* AlGa₃N₂As₂ (space group Pmm2): PBEsol calculated E_gap 0.00 eV